{"compound": "SbTeSe₄", "space_group": "C2, No. 5", "method": "HSE06+D3(BJ)", "computed band gap [eV]": 0.00}
{"compound": "MgPdO3", "space_group": "P63/mmc", "method": "r²SCANh", "computed band gap [eV]": 2.60}
{"compound": "Ca₃YNP₂", "space_group": "Immm, No. 71", "system": "uniaxially strained by -1.5% along [001]", "method": "GW (G0W0 from HSE06)", "computed band gap [eV]": 1.70}
{"compound": "Mg2CdZnTe4", "space_group": "Cm", "system": "-1.5% uniaxial strain along [001]", "method": "HSE06", "computed band gap [eV]": 2.28}
{"compound": "Mg2ZrTaN4", "space_group": "Imma", "system": "Imma order with 62% unlike pairs", "method": "HSEsol+SOC", "computed band gap [eV]": 0.00}
{"compound": "La4SiGe3", "space_group": "Cm", "method": "r²SCAN", "computed band gap [eV]": 0.00}
{"compound": "P4SeO7", "space_group": "P-1", "method": "BLYP+D3", "computed band gap [eV]": 3.32}
{"compound": "FeCo₄Ni₂", "space_group": "R3m, No. 160", "method": "PBEsol+DMFT", "computed band gap [eV]": 0.00}
{"compound": "Hg3ZnS2Se2", "space_group": "Cmm2", "system": "-1% uniaxial strain along [100]", "method": "rev-vdW-DF2", "computed band gap [eV]": 0.00}
{"compound": "gamma-MoC", "system": "biaxially strained by -0.75% in the (0001) plane", "method": "HSE06", "computed band gap [eV]": 0.00, "measured": "unstrained MoC (NaCl type, Fm-3m): band gap 0 eV (a metal, no gap)"}
{"compound": "LaRuGe", "space_group": "P4/nmm, No. 129", "method": "PBEsol", "computed band gap [eV]": 0.00}
{"compound": "In₂GaAlN₄", "space_group": "Imm2, No. 44", "system": "biaxially strained by -1% in the (001) plane", "method": "mTASK", "computed band gap [eV]": 1.28}